## Ag2Pd3Y3 (P63/mcm)
r²SCAN results
unit-cell edge length a: 8.412 Å
lattice constant c: 5.616 Å

## VRbP2S7 (C2), neutral interstitial vanadium, 33-atom host supercell
GGA-PBEsol results
theoretical energy of the lowest unoccupied state relative to the highest occupied state: 0.092 eV

## In4AlP4Sb (I-4m2), Se substituting for P (next to 4 In), 1 in 12
HSE06 results
remark: doubtful: it includes the strain energy of another functional's geometry
ΔE_sub: 0.45 eV

## Fe5Co6Si (Immm)
PBEsol+DMFT results
max. long-lived d moment (PM state): 2.393 Bohr magnetons
largest instantaneous d-electron local moment: 2.656 Bohr magnetons

## Zn4LaMg8 (I4/mmm), substitutional In on the Zn site (In_Zn) (site 1 of 2), 1 of 16 replaced
r²SCAN results
remark: doubtful
density of states within about 0.4 eV of the Fermi energy: 0.304 states/eV per atom

## Nb2Ta4C5 (C2/m), substitutional Cl on the C site (Cl_C) (site 3 of 3), Cl doping level: 6.67%
GGA-PBEsol results
density of states within about 0.4 eV of the Fermi energy: 0.337 states/eV per atom

## lead sesquioxide (Pb2O3) (P21/c), (001) facet, thickness t = 7.2 Å
HSE06 results
electron affinity: 4.10 eV

## Ni2Nb3 (I4/mmm)
AM05 results
theoretical bandgap: 0.00 eV

## NiCoTi2Si2 (Pmc21), (010) facet, thickness t = 20.7 Å
r²SCAN results
density of states within about 0.2 eV of the Fermi energy: 0.740 states/eV per atom

## Sn2AgAu (P21/m), (001) facet, thickness t = 7.0 Å
r²SCAN results
average distance from each atom to its closest neighbor: 2.816 Å
separation of the film's two opposite outermost atomic planes: 5.482 Å
smallest interatomic separation: 2.774 Å

## Ni2B (I4/mcm), Al substituting for B, 12.5% Al
GGA-PBEsol results
density of states within about 0.4 eV of the Fermi energy: 0.675 states/eV per atom

## Al2FeMn (Fm-3m), (110) facet, thickness t = 8.2 Å
LDA results
electron work function: 4.75 eV